[r²SCAN] NaLaGe2O6 (space group Pmn21): magnetization M = 0.0 μ_B/atom
[r²SCAN+rVV10] RaGe2Br6 (space group R32): magnetization M = 0.0 μ_B/atom
[r²SCAN+rVV10] Pb3In10Te3 (space group I4/mmm): magnetization M = 0.0 μ_B/atom
[GGA-PBEsol] NiLi3NCl (space group Imm2): magnetization M = 0.0 μ_B/atom